Simulation summary

Calculations on a C atom (bonded to 2 H, C and Si) of intact adsorbed Si(nPr)(OMe)3 on dried a-SiO2 with strained, exposed Si atoms and 1.4 free OH groups per nm² (adsorption density 0.69 nm⁻²) with HSE06 ΔSCF on r²SCAN+rVV10 geometries (remark: its lab check passed, but had no case like this; one small patch, and a learned potential made the glass; the surface is metastable, as it has a lower form) yield a BE(C 1s) relative to E_vac of the surface prior to adsorption (single-line experimental calibration) of 290.77 eV.